Simulation summary

We ran r2SCAN with half a core hole on a random O atom in amorphous InGaZnO4 (cooled at 3 K/ps) (defect-free) (remark: such values missed their lab check; a learned potential made the glass) and found that its 1σ scatter in the centre of gravity of the oxygen K-edge absorption among 32 sites is 0.35 eV, its normalized first moment of the O K-edge XAS (528 to 548 eV, 1 eV broadening, aligned to the measured ZnO peak), averaged across the 6 sites with bonds to 2 Ga and 1 Zn is 539.17 eV, its normalized first moment of the O K-edge XAS (528 to 548 eV, 1 eV broadening, aligned to the measured ZnO peak), averaged across the 3 sites with bonds to 1 Ga and 2 Zn is 539.11 eV, its intensity-weighted mean energy of O K-edge absorption in the 528–548 eV range, averaged over the 3 sites where the absorber bonds to 2 In, 1 Ga and 1 Zn, with spectra broadened by 1 eV and calibrated to the measured peak of ZnO is 538.67 eV, its normalized first moment of the O K-edge XAS (528 to 548 eV, 1 eV broadening, aligned to the measured ZnO peak), averaged across the 3 sites with bonds to 3 In and 1 Ga is 538.66 eV and its intensity-weighted mean energy of O K-edge absorption in the 528–548 eV range, averaged over the 3 sites where the absorber bonds to 1 In, 1 Ga and 1 Zn, with spectra broadened by 1 eV and calibrated to the measured peak of ZnO is 538.88 eV.
When 3-hexyne adsorbed on amorphous SiO2 with 4.1 OH per nm² (coverage 0.69 per nm², intact) is calculated with HSE06-D3//r2SCAN+rVV10 (remark: the same calculation in r2SCAN+rVV10 missed its lab check; one small patch, and a learned potential made the glass; the surface is metastable, as it has a lower form), the Ead (negative values indicate attraction to the surface) is -0.94 eV.
When SiH2(NHtBu)2 adsorbed on amorphous HfO2 with 6.7 OH per nm² (molecular adsorption, coverage 0.42 nm⁻²) is calculated with r2SCAN+rVV10 (remark: not checked against measurements; one small patch, and a learned potential made the glass), the Ead (negative values indicate attraction to the surface) is -1.35 eV.
We ran r2SCAN+rVV10 on the band of the rock of CH3 bonded to Si (mixed with the antisymmetric Si-C stretch of CH3 bonded to Si; the 3rd highest in wavenumber of 3 such; 3 modes per cell) at the reacting site after the step Si-H* + SiMe3(NMe2) → Si-SiMe3* + HNMe2 on Si(111), with one H on each top Si atom (1.2 nm² cell) (remark: not checked against measurements; this method's intensities are noisy on Si and Ge, and weak ones by twofold or more; the product may have lower forms) and found that its per-cell infrared absorption intensity for light polarized normal to the surface is 0.2 km/mol.
When the reaction Ru(dmbd)(CO)3(g) + 1/2 (CH3)3CNH2(g) → Ru(s) + 3/2 dmbd(g) + 3/2 CO2(g) + 1/2 HCN(g) (dmbd: 2,3-dimethylbutadiene) is calculated with ωB97M(2) with measured sublimation enthalpies (remark: the same calculation in ωB97M-V missed its lab check), the ΔrH(298 K) is 1.24 eV.
When O-deficient site (V_O) with added N close to the a-Al2O3/a-InGaZn4O7 interface (distance from interface 1 into the amorphous InGaZn4O7: 2.2 Å) is calculated with r2SCAN (remark: one site in one model; one charge is only metastable; the glass itself may hold the carrier; the passivant doesn't stay bonded at the defect; includes a wider rearrangement of the stack; the same calculation in HSE06 missed its lab check), the Fermi level above the amorphous InGaZn4O7 VBM at which charge states +4 and +3 have equal formation energy is -0.15 eV.
We ran r2SCAN+rVV10 on the reaction O-H* + PH3 → O-PH2* + H2 on amorphous Al2O3 with 7.2 OH/nm² (slab cell with a surface area of 1.11 nm²) (remark: not checked against measurements; one patch of a glass that a learned potential made; other bonds change too; the slab has a lower form) and found that its energy change of reaction from isolated reactants to adsorbed products is -0.18 eV, its reaction energy between isolated reactants and isolated products is -0.11 eV and its energy cost of desorbing the volatile by-product is 0.07 eV.
When indium and tantalum co-doped ZrO2, antipolar orthorhombic phase (Pbca), at 6.25% and 6.25% of cation sites, respectively (stress-free, Zr28In2Ta2O64 SQS supercell, one configuration) is calculated with r2SCAN+rVV10, the effective coordination number of oxygen is 3.4 and the average bond length lav of O is 2.141 angstrom.